Compound & Case & Theory & Remark & Result \\
\hline
Si(100)-(2×1), with one Cl on each dimer atom & reaction Hf(MeCp)2Me(OMe) → HfC13H17O(Cl)* + CH3* (in which the surface's Si-Cl bond parts, with what it took from the surface in brackets; Hf(MeCp)2Me(OMe) = methoxo(methyl)bis(methylcyclopentadienyl)hafnium), 1.18 nm² cell & HSE06-D3(BJ)//r2SCAN+rVV10 & r2SCAN+rVV10 missed its lab check on barriers & barrier height measured from the adsorbed state 1.81 eV; ΔE$_{TS}$ (vs. separated reactants) 1.12 eV \\
clean (100) surface of TiN & reaction [C4H9S]* + SiH3(NSi2H6) → NSi2H6* + [C4H9S]SiH3 at a full inhibitor layer of butanethiol (bound by BuSH → C4H9S* + ½ H2; 5.6 per nm²), less one molecule per cell,, in-plane cell area 1.78 nm² & optB88-vdW//r2SCAN+rVV10 & not checked against measurements; a higher saddle may lie on the way; an unconfirmed saddle; its electronic state is in doubt; other bonds change too; the reference layer relaxed to a lower form & barrier height measured from the adsorbed state 2.08 eV \\
(101) surface of α-cristobalite SiO$_{2}$ with 4.9 single Si-OH groups per nm² & reaction O-H* + Hf(MeCp)2Me(OMe) → O-Hf(MeCp)2Me* + MeOH (Hf(MeCp)2Me(OMe) = methoxo(methyl)bis(methylcyclopentadienyl)hafnium), in-plane cell area 1.63 nm² & optB88-vdW//r2SCAN+rVV10 & r2SCAN+rVV10 missed its lab check on barriers & barrier height measured from the adsorbed state 0.34 eV; ΔE$_{TS}$ (vs. separated reactants) -0.97 eV \\
monoclinic HfO$_{2}$(001) (aminated, bridging NH$_{2}$: 3.8 nm⁻², bridging OH: 3.8 nm⁻²) & reaction N-H* + Hf(NMe2)4 → N-Hf(NMe2)3* + HNMe2 (Hf(NMe2)4 = tetrakis(dimethylamido)hafnium), in-plane cell area 1.06 nm² & ωB97M-V//r2SCAN+rVV10 & r2SCAN+rVV10 missed its lab check on barriers; crowded by its periodic images; the slab has a lower form & barrier height measured from the adsorbed state 0.80 eV \\
hydroxylated monoclinic ZrO2(-111), with 4.5 bridging OH per nm², carrying the product of O-H* + Mo(NMe2)4 → O-Mo(NMe2)3* + HNMe2 & reaction Mo(NMe2)3* + H2 → MoH(NMe2)2* + HNMe2 (with further changes of bonds), in-plane cell area 1.33 nm² & r2SCAN+rVV10 & not checked against measurements; a barrierless path may exist; a bond of the adsorbed molecule is much longer than in the gas; includes a rearrangement of the surface; the precursor's own reaction is doubtful & barrier height measured from the adsorbed state 0.92 eV \\
bare cubic TaN(100), distorted & reaction [C6H5N]H* + MoO2Cl2 → [C6H5N]MoO2Cl* + HCl at a full inhibitor layer of aniline (bound by aniline → C6H6N* + ½ H2; 3.9 per nm²), in-plane cell area 1.54 nm² & optB88-vdW//r2SCAN+rVV10 & not checked against measurements; from a constrained structure, not a true saddle; its electronic state is in doubt; the adsorbed precursor is ionized, so this holds only at about one per cell; the ideal slab's distortion is peculiar to this cell & barrier height measured from the adsorbed state 2.79 eV \\
(2×1)-reconstructed Si$_{0.5}$Ge$_{0.5}$(100) with each dimer atom capped by one H & reaction Si-H* + SiH3Cl → Si-SiH3* + HCl, in-plane cell area 1.22 nm² & r2SCAN+rVV10 & this method missed its lab check on barriers; one random arrangement of the alloy & barrier height measured from the adsorbed state 1.81 eV; ΔE$_{TS}$ (vs. separated reactants) 1.54 eV \\
amorphous Si$_{3}$N$_{4}$ bearing 4.3 fluorine atoms and 4.3 NH groups per square nanometer & reaction N-H* + RuCp2 → N-Ru(C5H5)* + CpH (RuCp2 = bis(cyclopentadienyl)ruthenium), in-plane cell area 1.16 nm² & rev-vdW-DF2//r2SCAN+rVV10 & r2SCAN+rVV10 missed its lab check on barriers; a higher saddle may lie on the way; its edge-sharing tetrahedra may be unusually reactive; one patch of a glass that a learned potential made; the slab has a lower form & barrier height measured from the adsorbed state 2.42 eV; ΔE$_{TS}$ (vs. separated reactants) 1.83 eV \\
amorphous MoO3 with 4.1 OH per nm² (a model of molybdenum's native oxide) & reaction [C2H3O2]* + MoCl5 → Cl* + [C2H3O2]MoCl4* at a full inhibitor layer of acetic acid (bound by AcOH + OH* → C2H3O2* + H2O; 4.1 per nm²), less one molecule per cell,, 1.46 nm² cell & optB88-vdW//r2SCAN+rVV10 & not checked against measurements; an unconfirmed saddle; one patch of a glass that a learned potential made; the reference layer relaxed to a lower form & barrier height measured from the adsorbed state 1.34 eV \\
clean (0001) surface of ruthenium & reaction [C5H14NSi]* + Hf(OtBu)4 → OtBu* + [C5H14NSi]Hf(OtBu)3* (Hf(OtBu)4 = tetrakis(tert-butoxo)hafnium) at a full inhibitor layer of (dimethylamino)trimethylsilane (bound by SiMe3(NMe2) → SiC5H14N* + ½ H2; 1.9 per nm²), in-plane cell area 1.57 nm² & r2SCAN+rVV10 & not checked against measurements; a structure isn't fully relaxed; from a constrained structure, not a true saddle & barrier height measured from the adsorbed state 3.02 eV \\
clean (110) surface of tungsten & reaction MoOCl4 → MoOCl3* + Cl* at a full inhibitor layer of aniline (bound by aniline → C6H6N* + ½ H2; 2.7 per nm²), less one molecule per cell,, in-plane cell area 1.48 nm² & rev-vdW-DF2//r2SCAN+rVV10 & not checked against measurements; from a constrained structure, not a true saddle; its electronic state is in doubt & barrier height measured from the adsorbed state 0.49 eV \\
clean (100) surface of copper & reaction Ru(EtCp)2 → C14H17Ru* + H* (by C-H scission; Ru(EtCp)2 = bis(ethylcyclopentadienyl)ruthenium) at a full inhibitor layer of (dimethylamino)trimethylsilane (bound by SiMe3(NMe2) → SiC5H14N* + ½ H2; 2.0 per nm²), less one molecule per cell,, in-plane cell area 1.01 nm² & optB88-vdW//r2SCAN+rVV10 & not checked against measurements; crowded by its periodic images & barrier height measured from the adsorbed state 1.30 eV \\
Ge(100)-(2×1), with one H on each dimer atom & reaction Ge-H* + MoO2Cl2 → Ge-(MoO2Cl2·H)*, 1.28 nm² cell & rev-vdW-DF2//r2SCAN+rVV10 & r2SCAN+rVV10 missed its lab check on barriers & barrier height measured from the adsorbed state 0.71 eV; ΔE$_{TS}$ (vs. separated reactants) 0.33 eV \\
amorphous Si$_{2}$N$_{2}$O slab bearing NH$_{2}$ (1.7 nm⁻²), OH (3.4 nm⁻²) and NH (3.4 nm⁻²) & reaction O-H* + Hf(MeCp)2Me(OMe) → O-Hf(MeCp)2(OMe)* + CH4 (Hf(MeCp)2Me(OMe) = methoxo(methyl)bis(methylcyclopentadienyl)hafnium), in-plane cell area 1.18 nm² & ωB97M-V//r2SCAN+rVV10 & r2SCAN+rVV10 missed its lab check on barriers; its edge-sharing tetrahedra may be unusually reactive; one patch of a glass that a learned potential made; the slab has a lower form & barrier height measured from the adsorbed state 1.02 eV; ΔE$_{TS}$ (vs. separated reactants) -0.24 eV \\
Mo(110)-(2×1)-O (0.5 ML, threefold hollow sites) & reaction Hf(NEtMe)4 → C12H31HfN4* + H* (by C-H scission, on the surface's metal atoms; Hf(NEtMe)4 = tetrakis(ethylmethylamido)hafnium), in-plane cell area 1.12 nm² & rev-vdW-DF2//r2SCAN+rVV10 & r2SCAN+rVV10 missed its lab check on barriers; crowded by its periodic images; other bonds change too & barrier height measured from the adsorbed state 0.36 eV; ΔE$_{TS}$ (vs. separated reactants) -1.97 eV \\
disordered RuO2 layer on Ru(0001), with 3.8 OH per nm² (a model of ruthenium's native oxide) & reaction O-H* + HfCp(OMe)3 → O-Hf(OMe)3* + CpH (HfCp(OMe)3 = (cyclopentadienyl)trimethoxohafnium), 1.57 nm² cell & rev-vdW-DF2//r2SCAN+rVV10 & r2SCAN+rVV10 missed its lab check on barriers; includes a change of the surface's moments; includes a rearrangement of the surface; its electronic state is in doubt; one patch of a glass that a learned potential made & barrier height measured from the adsorbed state 1.37 eV \\
amorphous WO$_{3}$, OH coverage 4.1 nm⁻² (native WOx model) & reaction Mo(cht)(CO)3 → Mo(cht)(CO)2* + CO (Mo(cht)(CO)3 = tricarbonyl(cycloheptatriene)molybdenum), in-plane cell area 1.46 nm² & r2SCAN+rVV10 & this method missed its lab check on barriers; a structure isn't fully relaxed; one patch of a glass that a learned potential made; the path was followed in a higher electronic state & barrier height measured from the adsorbed state 1.73 eV; ΔE$_{TS}$ (vs. separated reactants) 0.78 eV \\